First-principles data

Calculations on a surface Y atom (bonded to 5 O; 0.8 Å below the surface's top heavy atom; one of 12 alike) of uncovered (111) face of Y2O3 in its bixbyite form with HSE06 ΔSCF on r2SCAN+rVV10 geometries (remark: its lab check passed, but had no case like this; its calibration, in a metal, may not carry over; less sure for a transition metal in a compound) yield a core-level Y 3d5/2 binding energy (from the vacuum level, calibrated to one measured line) of 160.91 eV.